First-principles data

Task: estimate the r2SCAN result for an O atom (bonded to 3 In and 1 Ga; 3.70 Å from the defect) at an O vacancy holding one H (charge +1; as H on metal; the missing O was bonded to 2 In and 1 Ga; nearest metals In at 2.0 Å, Ga at 2.0 Å, In at 2.1 Å, Ga at 3.2 Å and Zn at 3.6 Å) in amorphous In-Ga-Zn-O (In:Ga:Zn = 2:1:2) (remark: such values missed their lab check; a learned potential made the glass; includes a lasting rearrangement of the glass).
Answer: ¹⁷O NMR quadrupolar coupling parameter C_Q 1.97 MHz and quadrupolar asymmetry parameter η_Q 0.55